rhombohedral MgCs4AsP (space group R3m)
functional: PET-OMAD-S+D3(BJ) (machine-learned potential)
incompressibility: 14 GPa

AgAu2InSb2 (space group P-4m2), neutral Sb vacancy (site 2 of 2), 24-atom cell, from the pure elements
functional: hybrid DFT (HSE06)
remark: doubtful: it includes the strain energy of another functional's geometry
formation energy E_f: 0.98 eV

tetragonal Zr4ScN4 (space group I4/m)
functional: DFT-PBEsol
remark: without LO-TO splitting
highest phonon wavenumber at q = 0 (without LO–TO splitting): 545 cm-1

Ta2NbP3 (space group R32), (10-10) surface, 4.9 Å film
functional: DFT-PBEsol
surface formation energy: 2.63 J m⁻²

orthorhombic AlAu3Ba4 (space group Pmm2)
functional: OFR2
electronic density of states near the Fermi level (within about 0.4 eV): 0.791 states/eV per atom

monoclinic Eu2CN2Cl2 (space group C2/m), (100) slab, 4.7 Å film
functional: hybrid DFT (HSE06)
EA: 1.46 eV

Mo2STe3 (space group P-6m2)
functional: GAM
calculated ε(lowest unoccupied) − ε(highest occupied): 0.000 eV

Rb2UO4 (space group I4/mmm), (100) surface, 6.5 Å film
functional: DFT-PBEsol
surface formation energy: 0.60 J m⁻²

monoclinic Pt5P2 (space group C2/c), (001) slab, 3.7 Å film
functional: DFT-PBEsol
electron work function: 5.04 eV

KRhF6 (space group R-3m), (11-20) surface, 3.8 Å film
functional: hybrid DFT (HSE06)
remark: doubtful: this k-mesh is coarse for a metal
EA: 7.57 eV

hexagonal Nb5Si3, point defect Bi_Si, 8.33% Bi
functional: DFT-PBEsol
remark: doubtful: the average over energy may be far from the value at the Fermi level itself, and can even change the other way
electronic density of states near the Fermi level (within about 0.4 eV): 0.624 states/eV per atom

V5Al3 (space group I4/mmm), (100) surface, 5.5 Å film
functional: DFT (r2SCAN)
electron work function: 4.52 eV

Ir, point defect Re_Ir, 1.85% Re
functional: DFT (r2SCAN)
a-axis lattice constant: 3.844 angstrom
average of the 12 shortest interatomic distances from the doping site: 2.694 angstrom
relative change in volume per atom: -0.001 %

orthorhombic HfCo2CSi (space group Cmcm), point defect C_i⁰, 30-atom cell, from the pure elements
functional: SevenNet-0 (machine-learned potential)
formation energy E_f: 1.89 eV

tetragonal In4Y3Sr (space group P4/mmm), point defect Y_In⁰, 32-atom cell
functional: optB88-vdW
electronic density of states near the Fermi level (within about 0.4 eV): 0.794 states/eV per atom

monoclinic Ta2HfTe6 (space group C2/m), atomically thin sheet, 2 layers
functional: DFT (LDA)
electronic density of states near the Fermi level (within about 0.2 eV): 0.630 states/eV per atom

hexagonal PbSe (space group P63/mmc), (11-20) slab, 8.4 Å film
functional: DFT-PBEsol
calculated smallest valence-to-conduction band gap at the same k-point: 0.907 eV
experiment: bulk PbSe (rocksalt, Fm-3m): smallest direct gap = 0.29 eV (300 K)

trigonal GaIn5P2As4 (space group P3m1), point defect V_In⁰ (site 5 of 5), 48-atom cell, from the pure elements
functional: PBEsol+D3(BJ)
remark: doubtful: it includes the strain energy of another functional's geometry
formation energy E_f: 3.30 eV

TiNi7 (space group Fm-3m), Mn substituting for Ti, 1 in 4
functional: HISS
remark: doubtful: the cells may be in different spin or electronic states, so their differences needn't come from the stated change
electronic density of states near the Fermi level (within about 0.4 eV): 0.201 states/eV per atom
spin polarisation in the vicinity of the Fermi level: -5.68 %
net spin magnetisation per cell: 21.31 μ_B

tetragonal Ga2Y4N (space group I4/mmm), (001) slab, 7.4 Å film
functional: r2SCAN+D3(BJ)+SOC
electron work function: 2.83 eV

monoclinic SnMn2Sr2O8 (space group C2/m), (110) slab, 15.5 Å film
functional: DFT (r2SCAN)
largest local magnetic moment (spin contribution): 2.632 μ_B

cubic GaNiIr2 (space group Fm-3m)
functional: AM05
electronic density of states near the Fermi level (within about 0.4 eV): 1.063 states/eV per atom
spin polarisation in the vicinity of the Fermi level: -19.02 %
largest local magnetic moment (spin contribution): 0.707 μ_B

tetragonal Al8CuPt2Rh (space group P422), point defect Pd_Pt (next to 8 Al and 2 Cu), 1 in 4
functional: DFT (r2SCAN)
a-axis lattice constant: 5.986 angstrom
unit cell dimension c: 5.209 angstrom
average of the 10 shortest interatomic distances from the doping site: 2.605 angstrom
relative change in volume per atom: -0.017 %

rhombohedral MgPSe3 (space group R-3), atomically thin sheet, 1 layer
functional: HSE06+D3
mean NN distance: 2.296 angstrom
thickness t measured between outermost atomic centres: 3.424 angstrom
a-axis lattice constant: 6.379 angstrom

orthorhombic NaCoCaBaN (space group Imma)
functional: DFT (r2SCAN)
formation energy from the elements: -0.11 eV/atom

Ta2W2O11 (space group R-3m), Hf substituting for Ta, 1 in 4
functional: rVV10
net spin magnetisation per cell: 1 μ_B
largest local magnetic moment (spin contribution): 0.226 μ_B

tetragonal Pt3Fe (space group I4/mmm), (100) slab, 7.7 Å film
functional: DFT (LDA)
remark: doubtful: it includes the strain energy of another functional's geometry
surface formation energy: 2.71 J m⁻²

monoclinic Ti3Ba2Se8 (space group C2/m), (110) slab, 19.8 Å film
functional: sX-LDA
EA: 3.68 eV

triclinic W3Cr3B8 (space group P-1)
functional: PBEsol+DMFT
calculated band gap Eg: 0.00 eV

A15 PtMo3 (space group Pm-3n), point defect As_Pt, 25% As
functional: PBEsol+DMFT
largest paramagnetic-state d-shell local moment at long times: 0.073 μ_B
largest instantaneous d-shell magnetic moment: 1.772 μ_B

rhombohedral InSbTe2 (space group R3m), (11-20) slab, 8.6 Å film
functional: DFT (r2SCAN)
IP: 4.68 eV

rhombohedral ordered Mg0.5Cd0.5Te (space group R3m), (11-20) slab, 11.4 Å film
functional: DFT (LDA)
EA: 3.86 eV